{"compound": "layered LiMoO2", "space_group": "R-3m", "system": "at 6 GPa", "method": "LDA", "remark": "without LO-TO splitting", "highest-frequency Γ mode without LO–TO splitting [cm^-1]": 689}
{"compound": "Mg2CdZn2O5", "space_group": "No. 160", "method": "PBEsol", "directional harmonic mean hole mass ⟨1/mh*⟩⁻¹ [m_0]": 1.026, "G_VRH [GPa]": 35.54, "Hill Young's modulus EH [GPa]": 97.25, "C11 [GPa]": 172.3, "C12 [GPa]": 103.0}
{"compound": "Rb2CaMgBi2", "space_group": "P-4m2", "method": "PBEsol", "bulk modulus [GPa]": 19}
{"compound": "ScAl4Sb5", "space_group": "No. 82", "method": "PBEsol", "remark": "without LO-TO splitting", "highest-frequency Γ mode without LO–TO splitting [cm^-1]": 299}
{"compound": "Cd5S2Se2Te", "space_group": "No. 160", "method": "TM", "remark": "doubtful: it includes the strain energy of another functional's geometry", "E_form [eV atom⁻¹]": -0.48}
{"compound": "Nb2V3Fe", "space_group": "No. 166", "system": "-1.5% (0001) biaxial strain", "method": "SevenNet-l3i5 (machine-learned potential)", "remark": "without LO-TO splitting", "highest-frequency Γ mode without LO–TO splitting [cm^-1]": 364}
{"compound": "Pb4SnTe5", "space_group": "No. 166", "lab value": "Pb0.8Sn0.2Te (alloy, Fm-3m): band gap = 0.21 eV (300 K, p-type, near-surface region, from extrapolation of capacitance curve, electrolyte capacitance-voltage)", "method": "r2SCAN+rVV10", "calculated direct band gap [eV]": 0.786}
{"compound": "HfZr2PbO8", "space_group": "I-42m", "system": "at 10 GPa", "method": "r2SCAN", "volume [Å³ per atom]": 11.1}
{"compound": "AsOBr", "space_group": "No. 129", "method": "DD-RSH-CAM", "calculated Eg [eV]": 2.40}
{"compound": "K2SnTeO6", "space_group": "No. 146", "method": "SevenNet-l3i5 (machine-learned potential)", "lowest optical phonon frequency at Γ (imaginary shown as negative) [cm^-1]": 119.5}
{"compound": "Ga3BP4", "space_group": "No. 115", "system": "+1.5% (001) biaxial strain", "method": "LDA", "E(ε) − E(0) [meV atom⁻¹]": 4.108, "average in-plane stress (tensile positive) [GPa]": 2.497}
{"compound": "Ca2ZnO2Br2", "space_group": "C2/m", "method": "MACE-MPA-0 (machine-learned potential)", "E_form [eV atom⁻¹]": -2.27}
{"compound": "Mg3Nb2O8", "space_group": "C2/m", "system": "-3% uniaxial strain along [001]", "method": "HISS", "remark": "without LO-TO splitting", "highest-frequency Γ mode without LO–TO splitting [cm^-1]": 902}
{"compound": "niobium gallium carbide MAX phase", "space_group": "No. 194", "method": "CHGNet 0.3.0 (machine-learned potential)", "remark": "without LO-TO splitting", "highest-frequency Γ mode without LO–TO splitting [cm^-1]": 320}
{"compound": "Hf2ScN", "space_group": "P63/mmc", "system": "-1.2% uniaxial strain along [11-20]", "method": "r2SCAN", "c-axis lattice parameter [Å]": 15.69, "volumetric mass density [g/cm^3]": 9.837, "mean NN distance [Å]": 2.485, "distance from scandium to the closest atom in its first coordination shell [Å]": 3.189, "longest Sc bond length in the first coordination shell [Å]": 3.233, "mean transverse strain ε_trans [%]": 0.270}
{"compound": "Hf2ZrS2Te4", "space_group": "No. 12", "method": "r2SCAN+D3(BJ)", "density of states N(E) averaged over approximately EF ± 0.4 eV [states/eV per atom]": 0.178}